First-principles data

V₃MoB₄ (space group Pmm2, no. 25) | r²SCAN | mean atoms-in-molecules (AIM) basin volume for V 8.9 Å³ | mean atoms-in-molecules (AIM) basin volume for Mo 12.8 Å³ | mean atoms-in-molecules (AIM) basin volume for B 8.8 Å³
Ba₅Cr₃O₁₃ (space group P2₁, no. 4) | r2SCAN+U | mean atoms-in-molecules (AIM) basin volume for Ba 24.9 Å³ | mean atoms-in-molecules (AIM) basin volume for Cr 7.5 Å³ | mean atoms-in-molecules (AIM) basin volume for O 17.2 Å³